Simulation summary

monoclinic HfO2 (P21/c), P on O's site, on the O site with 4 Hf neighbours at a mean 2.20 Å, net spin 1 μB at charge +4 and 0 μB at charge +3 by hybrid DFT (HSE06) (remark: it has rearranged away from the named sites; one charge is never the lowest (negative U); such values missed their lab check) => emission FWHM at 0 K for electron capture in charge state +4 0.49 eV
β-silicon nitride (P6_3/m, hexagonal), zirconium substituting for silicon, net magnetization 1 μB (q = -1), 0 μB (q = -2) by DFT (r2SCAN) (remark: such values missed their lab check) => FWHM at 0 K of the luminescence from hole capture by a centre of charge -2 0.72 eV
4H-silicon carbide (P6_3mc, hexagonal), tungsten in an interstitial position, net magnetization 1 μB (q = +1), 0 μB (q = 0) by HISS (remark: such values missed their lab check) => emission FWHM at 0 K for electron capture in charge state +1 0.34 eV, FWHM at 0 K of the luminescence from hole capture by a centre of charge 0 0.39 eV
diamond cubic Si (Fd-3m), interstitial Au, net spin 1 μB at charge 0 and 0 μB at charge -1, in a metastable form at charge -1 by DFT (r2SCAN) (remark: one charge is never the lowest (negative U); one charge would lose its carrier to a band; such values missed their lab check) => FWHM at 0 K of the luminescence from hole capture by a centre of charge -1 0.04 eV
wurtzite gallium nitride (P6_3mc, hexagonal), silicon substituting for nitrogen, net magnetization 1 μB (q = 0), 0 μB (q = -1) by DD-r²SCAN (remark: such values missed their lab check) => emission FWHM at 0 K for electron capture in charge state 0 0.41 eV, FWHM at 0 K of the luminescence from hole capture by a centre of charge -1 0.38 eV
monoclinic ZrO2 (P21/c), Te on O's site, on the O site with 3 Zr neighbours at a mean 2.09 Å, net spin 1 μB at charge +3 and 0 μB at charge +2, in a metastable form at charge +3 by DFT (r2SCAN) (remark: it has rearranged away from the named sites; one charge is never the lowest (negative U); such values missed their lab check) => emission FWHM at 0 K for electron capture in charge state +3 0.49 eV
zinc-blende Si0.5Ge0.5, platinum substituting for silicon, atomically ordered alloy, net magnetization 2 μB/cell (q = 0), 1 μB/cell (q = -1) by hybrid DFT (HSE06) (remark: the same atoms are lower as another defect; the spin is unsure; such values missed their lab check) => emission FWHM at 0 K for electron capture in charge state 0 0.09 eV, FWHM at 0 K of the luminescence from hole capture by a centre of charge -1 0.10 eV